DFT results

| formula | space group | case | functional | remark | ΔE_f [eV] |
|---|---|---|---|---|---|
| BaPt4In | F-43m, cubic | neutral V_Ba center, 24-atom supercell, referenced to the pure elements | PBEsol | - | 2.57 |
| TaVW4Mo2 | P-4m2, tetragonal | neutral W_Mo center, 32-atom supercell, referenced to the pure elements | r2SCAN | - | 0.07 |
| Ba2CaPd3Bi4 | P-4m2, tetragonal | neutral V_Bi center (site 3 of 3), 30-atom supercell, referenced to the pure elements | LDA | doubtful: it includes the strain energy of another functional's geometry | 2.17 |
| Ti3Pd2Al2 | R-3m | neutral Al-on-Ti antisite (next to 6 Al, 4 Pd and 4 Ti), 28-atom cell, from the pure elements | HSE06 | doubtful: it includes the strain energy of another functional's geometry | 0.11 |
| CdZnTe2 | R3m, rhombohedral | neutral Zn_Te center (next to 1 Cd and 3 Zn), -3% equibiaxial strain in (0001) ∥ cubic {111}, supercell size: 28 atoms, pure elemental reservoirs | PBEsol | - | 3.15 |
| Zr6NO | P-31c, trigonal | neutral V_N center, 32-atom supercell, referenced to the pure elements | SevenNet-0 (machine-learned potential) | - | 3.95 |
| BaSr2Ti3O9 | P-3m1, trigonal | neutral V_O center (site 1 of 2), 30-atom supercell, referenced to the pure elements | r2SCAN | - | 5.83 |
| YB | Cmcm, orthorhombic | neutral V_Y center, in the boron-rich limit, using a cell of 36 atoms | PBEsol | - | 2.11 |
| CuInHf2O6 | R3, rhombohedral | neutral V_Hf center (site 1 of 2), 40-atom supercell, referenced to the pure elements | r2SCAN+rVV10 | doubtful: it includes the strain energy of another functional's geometry | 9.46 |
| TiNbMo14 | Cmmm, orthorhombic | neutral Nb_Mo center (site 1 of 6), 32-atom supercell, referenced to the pure elements | PET-OMAD-S (machine-learned potential) | - | -0.24 |
| Hf2TaSe3Te3 | P3m1 | neutral Se vacancy (site 2 of 3), 36-atom cell, from the pure elements | TM | doubtful: it includes the strain energy of another functional's geometry | 4.16 |
| Rb2AgCrCl6 | Fm-3m, cubic | neutral Rb_Ag center, 40-atom supercell, referenced to the pure elements | PBEsol | - | -2.16 |